With r2SCAN, we obtain for rock-salt LaP (Fm-3m) (no spin) a bulk modulus of 76 GPa. In experiments on LaP (Fm-3m), the bulk modulus is 67 GPa.
With r2SCAN, we obtain for LiMnP (Pnma) a bulk modulus of 57 GPa.
Calculations on CrB-type GaSc with r2SCAN yield a bulk modulus of 83 GPa.
Calculations on AlCoIn₂O₆ (Amm2) with r2SCAN yield a bulk modulus of 192 GPa.
With r²SCAN+U, we obtain for MoAsO4 (Cc) a bulk modulus of 65 GPa.
With r2SCAN, we obtain for Mn₄SnY (F4̄3m) a bulk modulus of 65 GPa.
With r²SCAN+rVV10, we obtain for Cs8O(N3)3(SeO4)F (P1) a bulk modulus of 14 GPa.
With r2SCAN, we obtain for AuCd₂S₄Tl (I4/m) a bulk modulus of 39 GPa.
Calculations on Mo₂O₉Zn₃ (P2₁/m) with r2SCAN yield a bulk modulus of 51 GPa.
Calculations on Y2UFe6Ru3B6 (R-3m) with r2SCAN yield a bulk modulus of 151 GPa.
With r²SCAN+U, we obtain for LiMg₅Ni₂O₈ (Immm) a bulk modulus of 167 GPa.
With r2SCAN, we obtain for O₂TeZr₂ (I4/mmm) a bulk modulus of 152 GPa.
With r2SCAN, we obtain for Co₆Cu₁₁Ni₄Pd₃ (P4mm) a bulk modulus of 188 GPa.
Calculations on LaTh₂ (P3̄m1) with r²SCAN+rVV10 yield a bulk modulus of 42 GPa.
With r²SCAN+U+rVV10, we obtain for MnBr2 (P-3m1) a bulk modulus of 29 GPa.
Calculations on Sr4Ru2WO12 (R-3) with r2SCAN yield a bulk modulus of 125 GPa.